Simulation summary

Within r2SCAN, brunogeierite (Fe2GeO4) is found to have a current spin polarization P (maximized over direction) of 0.0 %, a largest altermagnetic splitting between spin-up and spin-down bands of 0.00 eV, an average AM spin splitting of 0.000 eV and an E(lowest non-altermagnetic order) − E(lowest altermagnetic order) of -36.9 meV per magnetic atom.
Within r2SCAN, monoclinic Cs4IrO4 (space group C2/m) is found to have a current spin polarization P (maximized over direction) of 0.0 %, a largest altermagnetic splitting between spin-up and spin-down bands of 0.00 eV and an average AM spin splitting of 0.000 eV.
tetragonal Cr2FeO4 (space group I41/amd) was studied in r2SCAN+U, where its current spin polarization P (maximized over direction) equals 0.0 %, its largest altermagnetic splitting between spin-up and spin-down bands equals 0.00 eV, its average AM spin splitting equals 0.000 eV and its E(lowest non-altermagnetic order) − E(lowest altermagnetic order) equals -6.6 meV per magnetic atom.
Within r2SCAN+U, monoclinic FeO (space group P21/c) is found to have a current spin polarization P (maximized over direction) of 0.0 %, a largest altermagnetic splitting between spin-up and spin-down bands of 0.00 eV, an average AM spin splitting of 0.000 eV and an E(lowest non-altermagnetic order) − E(lowest altermagnetic order) of -18.6 meV per magnetic atom.